First-principles data

Q: What does PBEsol+DMFT give for monoclinic Mg3Y2Co2 (#10)?
A: The largest lasting moment of a d shell in the paramagnet is 0.293 μB, the largest instantaneous moment of a d shell is 1.446 μB and the mass enhancement of the quasiparticles is 1.349.

Q: What does PBEsol+DMFT give for a substitutional Pb impurity at the Fe site (Pb_Fe) in B2 CoFe (1-in-16 replacement)?
A: The largest lasting moment of a d shell in the paramagnet is 2.394 μB and the largest instantaneous moment of a d shell is 2.660 μB.